Simulation summary

α-cristobalite SiO2(101) with 4.9 single silanols per nm², band of the Si-O stretch of OH bonded to Si (mixed with the motion of the slab's own bonds; bend of OH bonded to Si; the higher in wavenumber of 2 such; 2 modes per cell) at the reacting site after the step O-MoCl4* + N2H4 → O-MoCl3(NHNH2)* + HCl (earlier: MoCl5 binds at O-H and loses Cl as HCl), 1.6 nm² cell / PBEsol (remark: not checked against measurements; the product may have lower forms) / integrated IR absorption intensity per cell, polarised along the surface normal 7.9 km/mol